[LAK ΔSCF on r²SCAN geometries] amorphous indium gallium zinc oxide with an atomic ratio of In:Ga:Zn = 4:2:3, O atom (neighbours Ga at 1.82 Å (which has 4 O), Zn at 2.04 Å (3 O), In at 2.10 Å (5 O); 2.38 Å from the defect) at an O vacancy (charge +2; the missing O was bonded to 2 In, 1 Ga and 1 Zn; nearest metals Zn at 1.8 Å, Ga at 2.5 Å, In at 2.6 Å, In at 2.7 Å and Zn at 3.5 Å) (remark: not checked against measurements; a learned potential made the glass; the structure isn't a minimum in HSE06; without the cell's charged background, about 0.2 eV higher per unit of positive charge): O 1s chemical shift in binding energy, referenced to the average of all O sites in the defect-free film = 0.22 eV
[r²SCAN+rVV10] Si(OEt)4 adsorbed on hydroxylated α-Al2O3(0001), with 15.3 bridging OH per nm², coverage 0.73 × 10¹⁴ cm⁻², molecular state (remark: not checked against measurements): Ead (negative values indicate attraction to the surface) = -1.13 eV
[rev-vdW-DF2//r²SCAN+rVV10] bare Ru(0001), reaction Hf(NMe2)4 → Hf(NMe2)3* + NMe2* (Hf(NMe2)4 = tetrakis(dimethylamido)hafnium) at a full inhibitor layer of hexanethiol (bound by HexSH → C6H13S* + ½ H2; 5.7 per nm²), less one molecule per cell,, 1.57 nm² cell (remark: not checked against measurements; a structure isn't fully relaxed; from a constrained structure, not a true saddle): transition-state energy relative to the separated reactants = 6.30 eV, activation barrier relative to the adsorbed state = 6.95 eV, ΔETS, inhibited minus uninhibited surface, each at its best site = 8.86 eV
[harmonic transition-state theory on rev-vdW-DF2] dissociation of adsorbed MoI₂ into adsorbed MoI and I on Mo/N-terminated β-Mo₂N(001) (remark: this method missed its lab check on barriers): log10(k_rev/s⁻¹) at 300 °C, per site at unit coverages = 10.4
[B2GP-PLYP-D3(BJ)//ωB97X-D3(BJ)] the gas-phase dissociative ionization e⁻ + Hf(SH)2 → Hf(SH)⁺ + SH + 2 e⁻ (remark: not checked against measurements): thermodynamic threshold energy at 0 K = 10.82 eV
[HSE06 on r²SCAN geometries] amorphous In-Ga-Zn oxide (In:Ga:Zn = 1:2:1), Zn atom (bonded to 4 O at 1.92 to 2.04 Å), defect-free, quenched sample 4 (remark: such values missed their lab check; a learned potential made the glass): ⁶⁷Zn NMR quadrupolar coupling parameter C_Q = 27.2 MHz
[r2SCAN meta-GGA] amorphous InGaZnO4, O atom (bonded to 2 In, 1 Ga and 1 Zn; 2.53 Å from the defect) at an O vacancy (charge 0; the missing O was bonded to 3 In and 1 Zn; nearest metals Zn at 1.6 Å, In at 1.6 Å, In at 2.3 Å, In at 2.5 Å and Ga at 3.6 Å) (remark: not checked against measurements; a learned potential made the glass; with the core hole its sign may differ): O 1s BE shift (initial state only) vs. mean O BE of the defect-free film = 0.45 eV, O 1s BE shift (initial state only, same atom, defective minus pristine) = 0.16 eV
[transition-state theory on HSE06-D3(BJ)//r²SCAN+rVV10] hydroxylated α-cristobalite SiO₂(101) with 4.9 single silanols per nm², reaction O-SiMe3* + N2O → O-SiMe2(OMe)* + N2 (oxidant's insertion; following O-H* + SiMe3(NMe2) → O-SiMe3* + HNMe2; the grafted Si is bonded to one O of the surface), 1.63 nm² supercell (remark: not checked against measurements): log10[k(300 °C)/s⁻¹], starting from the adsorbed state = -13.4, log10[k(400 °C)/s⁻¹], starting from the adsorbed state = -9.6